r2SCAN with HSE06 band edges run on GaAs (001)/Cr3Ge interface (remark: this method failed its lab check) finished: Schottky barrier to the conduction band = 0.76 eV, Schottky barrier to the valence band = 0.46 eV
r2SCAN+rVV10 with HSE06 band edges run on monolayer MoS2 on TaN(110) (remark: this method failed a lab check: a barrier's change between two contacts, against spectra) finished: Schottky barrier to the conduction band = 0.565 eV, Schottky barrier to the valence band = 1.513 eV
r2SCAN with HSE06 band edges run on NbB2 on diamond(111) (remark: this method failed its lab check) finished: Schottky barrier to the conduction band = 4.09 eV, Schottky barrier to the valence band = 1.21 eV
r2SCAN with HSE06 band edges run on Si (111)/ScSi interface, with interfacial Sb (remark: this method failed its lab check) finished: Schottky barrier to the conduction band = 0.39 eV, Schottky barrier to the valence band = 0.73 eV
r2SCAN with HSE06 band edges run on InAlAs2 (110)/WGe2 interface (remark: this method failed a lab check: a barrier's change between two contacts on one III–V crystal; this method failed a lab check: a barrier's change between two nitrides or other such compounds on Si or Ge) finished: Schottky barrier to the conduction band = 0.46 eV, Schottky barrier to the valence band = 0.90 eV
r2SCAN+rVV10 with HSE06 band edges run on Au(111) on Bi2O3(−101) (bismite structure) finished: Schottky barrier to the conduction band = 2.16 eV
r2SCAN with HSE06 band edges run on CdTe (001)/ZrSi2 interface (remark: this method failed a lab check: a barrier's change between two contacts on one III–V crystal; this method failed a lab check: a barrier's change between two nitrides or other such compounds on Si or Ge) finished: Schottky barrier to the conduction band = 0.51 eV, Schottky barrier to the valence band = 0.74 eV
r2SCAN with HSE06 band edges run on 4H-SiC (0001)/NbB interface (remark: this method failed its lab check) finished: Schottky barrier to the conduction band = 1.20 eV, Schottky barrier to the valence band = 1.93 eV
r2SCAN with HSE06 band edges run on GaN (10-10)/ScB2 interface (remark: this method failed its lab check) finished: Schottky barrier to the conduction band = 0.95 eV, Schottky barrier to the valence band = 2.21 eV
r2SCAN+rVV10 with HSE06 band edges run on Ni3Se2 (11-20) (R32) on a LiOH (001) (P4/nmm) substrate (remark: this method failed a lab check: a barrier's change between two metals on one substrate) finished: Schottky barrier to the conduction band = 1.98 eV, Schottky barrier to the valence band = 4.20 eV
r2SCAN+rVV10 with HSE06 band edges run on Hf (10-11) (P6_3/mmc) on a Ga4GeO8 (001) (C2/m) substrate (remark: this method failed a lab check: a barrier's change between two metals on one substrate) finished: Schottky barrier to the conduction band = 0.37 eV, Schottky barrier to the valence band = 3.88 eV
HSE06 run on Pt/GaN interface with Pt(311) ∥ GaN(10-10) (remark: an idealized interface; the same calculation in r2SCAN failed its lab check on Si and Ge) finished: electron injection barrier at the contact = 1.94 eV, p-type Schottky barrier height = 1.25 eV
r2SCAN with HSE06 band edges run on GaN (0001)/Mo2S3 interface (remark: this method failed its lab check) finished: Schottky barrier to the conduction band = 0.71 eV, Schottky barrier to the valence band = 2.44 eV
r2SCAN+rVV10 with HSE06 band edges run on Au (111)/Sr-terminated SrSnO3 (010) (orthorhombic perovskite type) interface finished: Schottky barrier to the conduction band = 1.68 eV
r2SCAN+rVV10 with HSE06 band edges run on Ti3Al (0001) (P6_3/mmc) on a BaCu2S2 (100) (Pnma) substrate (remark: this method failed a lab check: a barrier's change between two metals on one substrate) finished: Schottky barrier to the conduction band = 0.96 eV, Schottky barrier to the valence band = 1.07 eV
r2SCAN with HSE06 band edges run on Hf on c-BN(001) (remark: this method failed its lab check) finished: Schottky barrier to the conduction band = 2.96 eV, Schottky barrier to the valence band = 2.82 eV
r2SCAN with HSE06 band edges run on Mo3Os on Si(110) (remark: this method failed its lab check) finished: Schottky barrier to the conduction band = 0.70 eV, Schottky barrier to the valence band = 0.42 eV
r2SCAN+rVV10 with HSE06 band edges run on Cr3C2 (001) (Pnma) on a PbTiO3 (100) (Pm-3m) substrate (remark: this method failed a lab check: a barrier's change between two metals on one substrate) finished: Schottky barrier to the conduction band = 0.25 eV, Schottky barrier to the valence band = 2.45 eV
r2SCAN+rVV10 with HSE06 band edges run on Pt6Si5 (001) (P2_1/m) on a SrAgP (10-10) (P6_3/mmc) substrate (remark: this method failed a lab check: a barrier's change between two metals on one substrate) finished: Schottky barrier to the conduction band = 1.02 eV, Schottky barrier to the valence band = -0.08 eV
r2SCAN with hybrid band edges run on 4H-SiC channel with an Y0.7Zr0.3O1.65 dielectric (remark: a learned potential made the glass; this method failed a lab check: barrier for electrons) finished: CBO (Y0.7Zr0.3O1.65 − 4H-SiC) = 0.376 eV
r2SCAN with HSE06 band edges run on Si (111)/Ta2Si interface, with interfacial Pt (remark: this method failed its lab check) finished: Schottky barrier to the conduction band = 0.64 eV, Schottky barrier to the valence band = 0.48 eV
r2SCAN+rVV10 with HSE06 band edges run on Zr9S2 (101) (I4_1/amd) on a MgSb2O6 (101) (P4_2/mnm) substrate (remark: this method failed a lab check: a barrier's change between two metals on one substrate) finished: Schottky barrier to the conduction band = -0.26 eV, Schottky barrier to the valence band = 3.53 eV
r2SCAN+rVV10 with HSE06 band edges run on Pt3Sn (111)/ZrS2 monolayer junction (remark: this method failed a lab check: a barrier's change between two contacts, against spectra) finished: Schottky barrier to the conduction band = 0.475 eV, Schottky barrier to the valence band = 1.511 eV
r2SCAN with HSE06 band edges run on 4H-SiC (0001)/LaRh2 interface (remark: this method failed its lab check) finished: Schottky barrier to the conduction band = 1.63 eV, Schottky barrier to the valence band = 1.51 eV
r2SCAN with HSE06 band edges run on NbO on ZnTe(001) (remark: this method failed its lab check) finished: Schottky barrier to the conduction band = 1.49 eV, Schottky barrier to the valence band = 0.47 eV
r2SCAN+rVV10 with HSE06 band edges run on P-6m2 NbN(10-10) on C2/m Al2O3(100) (remark: this method failed a lab check: a barrier's change between two metals on one substrate) finished: Schottky barrier to the conduction band = 3.84 eV, Schottky barrier to the valence band = 2.80 eV
r2SCAN with HSE06 band edges run on AlN (000-1)/LaB6 interface (remark: this method failed its lab check) finished: Schottky barrier to the conduction band = 2.58 eV, Schottky barrier to the valence band = 3.03 eV
r2SCAN with HSE06 band edges run on O-terminated diamond (111)/ZrGa2 interface (remark: this method failed its lab check) finished: Schottky barrier to the conduction band = 4.39 eV, Schottky barrier to the valence band = 0.91 eV
r2SCAN+rVV10 with HSE06 band edges run on Ag (111)/YF3 (001) (β-YF3 type) interface finished: Schottky barrier to the conduction band = 4.35 eV
r2SCAN with hybrid band edges run on InP channel with a NbTaO5 dielectric (remark: a learned potential made the glass; this method failed its lab check) finished: CBO (NbTaO5 − InP) = 1.304 eV, VBO (InP − NbTaO5) = 2.455 eV
r2SCAN+rVV10 with HSE06 band edges run on Pb (100)/MoSe2 monolayer junction (remark: this method failed a lab check: a barrier's change between two contacts, against spectra) finished: Schottky barrier to the conduction band = 0.512 eV, Schottky barrier to the valence band = 1.293 eV
r2SCAN with HSE06 band edges run on Si (001)/ZrSi interface, with interfacial W (remark: this method failed its lab check) finished: Schottky barrier to the conduction band = 0.48 eV, Schottky barrier to the valence band = 0.64 eV